DFT results

DFT-r2SCAN gives a nearest-neighbor P_S–Nb_Mo pair in 2H-MoS2 (2H, expt. lattice, 0 charge state) (remark: such values missed their lab check, which had only other elements) an initial-state S 2p BE shift vs. pristine bulk (one atom, 2.5 Å from defect center) of -0.52 eV, an average change in molybdenum 3d binding energy from its perfect-crystal value for 2 atoms 2.5 Å from the defect center (initial-state approximation) of -0.47 eV, an average change in sulfur 2p binding energy from its perfect-crystal value for 2 atoms 2.6 Å from the defect center (initial-state approximation) of -0.38 eV, an initial-state ΔEB(S 2p) w.r.t. perfect crystal (avg. of 2 atoms at r = 3.4 Å from defect center, lower-valued of 2 site types at this r) of -0.45 eV, an initial-state ΔEB(S 2p) w.r.t. perfect crystal (avg. of 2 atoms at r = 3.4 Å from defect center, higher-valued of 2 site types at this r) of -0.17 eV and an initial-state Mo 3d BE shift vs. pristine bulk (one atom, 3.4 Å from defect center) of -0.21 eV.